## Si-I, nearest-neighbor Ge_Si–Siᵢ pair, M_tot = 0 μ_B at q = +2, M_tot = 1 μ_B at q = +1
r²SCAN results
remark: one charge is never the lowest (negative U); from an extrapolated curve; such barriers missed their lab check, and real ones can be far lower
classical electron capture barrier at charge +2 from the configuration coordinate diagram: 0.10 eV

## wurtzite GaN, nearest-neighbor Al_Ga–Hᵢ pair, M_tot = 1 μ_B at q = 0, M_tot = 0 μ_B at q = -1
r²SCAN results
remark: one charge is never the lowest (negative U); the pair isn't bound at some charges; such barriers missed their lab check, and real ones can be far lower
classical electron capture barrier at charge 0 from the configuration coordinate diagram: 0.00 eV
nonradiative electron capture barrier in the Marcus approximation, charge state 0 before capture: 0.00 eV
classical barrier for hole capture at charge state -1 (configuration-coordinate diagram): 0.18 eV
Marcus activation energy for hole capture by the defect in charge state -1: 0.06 eV

## 4H-SiC (P63mc), P on Si's site next to a vacancy of Si, on the hexagonal site of Si and the quasi-cubic site of Si, net spin 2 μB at charge -1 and 1 μB at charge -2
HISS results
remark: from an extrapolated curve; such barriers missed their lab check, and real ones can be far lower
classical electron capture barrier at charge -1 from the configuration coordinate diagram: 0.20 eV

## rutile (O₂Ti), point defect Cr_Ti, M_tot = 2 μ_B at q = 0, M_tot = 3 μ_B at q = -1
r²SCAN results
remark: depends on the cell's size; such barriers missed their lab check, and real ones can be far lower
classical electron capture barrier at charge 0 from the configuration coordinate diagram: 0.14 eV
nonradiative electron capture barrier in the Marcus approximation, charge state 0 before capture: 0.18 eV

## HfO₄Zr (Pc, monoclinic), point defect Fe_Hf, total magnetic moment 4 μB for q = +2 and 5 μB for q = +1, metastable configuration at q = +1
r²SCAN results
remark: the same atoms are lower as another defect; a lower electronic state was found; from an extrapolated curve; such barriers missed their lab check, and real ones can be far lower
classical electron capture barrier at charge +2 from the configuration coordinate diagram: 2.31 eV
nonradiative electron capture barrier in the Marcus approximation, charge state +2 before capture: 1.96 eV

## m-HfO₂, nearest-neighbor Ti_Hf–Hᵢ pair, total magnetic moment 0 μB for q = -1 and 1 μB for q = -2, metastable configuration at q = -1
r²SCAN results
remark: one charge is never the lowest (negative U); the pair isn't bound at some charges; from an extrapolated curve; such barriers missed their lab check, and real ones can be far lower
classical electron capture barrier at charge -1 from the configuration coordinate diagram: 0.01 eV